DFT results

At the harmonic transition-state theory on r²SCAN+rVV10//rev-vdW-DF2 level, the reaction Mo(CO)* → Mo* + CO* on Mo(110) (remark: the same calculation in rev-vdW-DF2 missed its lab check on barriers) shows a base-10 logarithm of the forward reaction rate constant in s⁻¹ at 200 °C of 10.9, a base-10 logarithm of the forward reaction rate constant in s⁻¹ at 300 °C of 11.4, a base-10 logarithm of the forward reaction rate constant in s⁻¹ at 400 °C of 11.7 and a log10 of the site-normalized backward rate constant in s⁻¹ at unit coverages, 300 °C of 12.0.

According to r2SCAN, an In atom (with a share of the trapped electrons; neighbours O at 2.19, 2.25, 2.27, 2.31 and 2.34 Å; nearest metal In at 2.97 Å; 4.12 Å from the defect) at interstitial H (charge -1; as a hydroxyl; nearest metals In at 2.4 Å, In at 2.6 Å, In at 2.7 Å, In at 2.8 Å and Ga at 3.1 Å) in amorphous In-Ga oxide (In:Ga = 2:1) (remark: not checked against measurements; a learned potential made the glass; metals trap two of the electrons, and in HSE06 such forms are almost never as stable as charge +1; without the cell's charged background, about 0.2 eV higher per unit of positive charge; with the core hole its sign may differ) has an initial-state ΔBE(In 1s) vs. the In mean in the defect-free film of 0.48 eV and a change in the atom's initial-state In 1s binding energy on introducing the defect of 0.36 eV.

At the DD-PBE0 on HSE06 geometries level, Fe on Hf's site in monoclinic HfO2 (P21/c) (charge -1, spin 5/2, about C1 symmetry, nucleus: Fe with 6 O at 1.96 to 2.30 Å, part of the defect and with the most spin) (remark: transition-metal guests' couplings missed their lab check; the orbital term is left out, and may be large) shows an A$_{iso}$(⁵⁷Fe) of -20.9 MHz and an anisotropic ⁵⁷Fe hyperfine coupling constant b (A∥ = a + 2b) of 0.10 MHz.

At the PBEsol level, migration of the sulfur interstitial in zinc-blende Si$_{0.5}$Ge$_{0.5}$ (F-43m, #216) (an ordered alloy, path: the lowest for long-range travel, charge 0) (remark: a rival form or path lies close; not checked against measurements) shows a migration volume ΔV$_m$ = ∂E$_m$/∂P of 0.0 Å3, a dE_m/dε for in-plane biaxial strain, (001) plane (ε > 0 in tension, min. over orientations) of -88 meV/%, a strain derivative of the migration barrier for biaxial strain in the (001) plane (tensile positive), maximum over orientations of 176 meV/%, a smallest signed change in migration barrier per unit tensile strain over all orientations, uniaxial stress along [110] of -49 meV/% and an upper limit over orientations of the slope of hopping barrier versus tensile strain, uniaxial loading along [110] of 115 meV/%.

According to ωB97M-V//ωB97X-D3(BJ), the reaction FeI(CO)$_4$(g) + e⁻ → FeI(CO)$_3$(g) + CO⁺(g) + 2e⁻ (remark: not checked against measurements; a ground state's spin is unsure) has a thermodynamic energy threshold E$_{thr}$ at 0 K of 15.16 eV.

According to LAK on r²SCAN geometries, an In atom (bonded to 5 O at 2.08 to 2.24 Å) (the higher in coupling of 2 such) in amorphous In-Ga-Zn oxide (In:Ga:Zn = 5:1:3) (defect-free, quenched sample 2) (remark: such values missed their lab check, which had only other elements; a learned potential made the glass) has a C_Q (e²qQ/h) of ¹¹⁵In of -184 MHz.

According to PBE0-D3(BJ)//ωB97X-D3(BJ), gaseous GeMe(SiH3) (name: methyl(silyl)germanium) (remark: not checked against measurements) has a VIE of 8.14 eV, an adiabatic ionization energy (AIE) of 7.61 eV, an electron affinity (vertical) of 1.19 eV, an EA_ad of 1.36 eV and a first VDE of the corresponding monoanion of 1.43 eV.

According to r2SCAN, ScNi2 (Fd-3m) (r2SCAN structure) has a mean Fermi velocity v$_F$ of 3.36 ×10⁵ m/s.

At the HSE06 level, O vacancy in amorphous In–Ga–O with a cation ratio In:Ga of 1:5 (simulation cell of 180 atoms, sample ID 7, Fermi level at the conduction band bottom, energies vs. ½O$_2$) (remark: a learned potential made the glass; not checked against measurements) shows a formation plus migration energy for long-range diffusion, from the lowest-energy site, charge state +2 of 4.21 eV.

According to transition-state theory on optB88-vdW//r²SCAN+rVV10, the reaction HexSH → SH* + C6H13* (HexSH = hexanethiol) on clean TiN (100) facet (10 Pa gas pressure, 1.16 nm² cell) (remark: r2SCAN+rVV10 missed its lab check on sticking probabilities; crowded by its periodic images; with estimated vibrations) has a log k (base 10, k in s⁻¹) for the surface reaction from the adsorbed state at 250 °C of 3.6.

According to ωB97M-V//ωB97X-D3(BJ), gaseous GeMe2(vinyl) (name: dimethyl(vinyl)germanium) has a Ge 4p AO contribution to the excess-electron MO (optimized anion) of 55 %, a Ge 4s AO contribution to the excess-electron MO (optimized anion) of 19 %, a C 2p AO contribution to the excess-electron MO (optimized anion) of 15 %, a H 1s AO contribution to the excess-electron MO (optimized anion) of 6 % and an rms radius of the anion orbital holding the extra electron after geometry relaxation of 2.0 angstrom.

According to r²SCAN-D4//ωB97X-D3(BJ), the gas-phase dissociative ionization e⁻ + GaH(OMe)2 → GaH(OMe) + OCH3⁺ (rearranged) + 2 e⁻ (remark: not checked against measurements) has a thermodynamic energy threshold E$_{thr}$ at 0 K of 11.04 eV.

According to DD-r²SCAN, lanthanum-site vanadium in hexagonal lanthanum oxide (lowest-energy configuration for each charge state) (remark: not checked against measurements) has a relaxation volume ΔV$_{rel}$ of the 0 charge state of -4.2 Å3.

At the HSE06 (relaxed in HSE06) level, hydrogen interstitial in a-In$_2$O$_3$ (simulation cell of 180 atoms, sample ID 7, Fermi level at the conduction band bottom, energies vs. ½H$_2$) (remark: a learned potential made the glass; not checked against measurements; includes a lasting rearrangement of the glass) shows a defect formation energy at the lowest-energy site (q = -1, OH beside two trapped electrons) of 0.22 eV.

According to r²SCAN+rVV10, a free-standing (10-10) film of 7 cation layers cut from wurtzite (P63mc) AlN (bare) (remark: the same calculation in HSE06 missed its lab check; the k-mesh can miss a band edge) has an IP (bulk VBM, average of both sides) of 6.25 eV.

According to ωB97M-V//ωB97X-D3(BJ), the gas-phase dissociation GaF3(C2H4)⁻ (rearranged) → GaF3⁻ + C2H4 (remark: not checked against measurements) has a dissociation energy D_0 of 0.66 eV.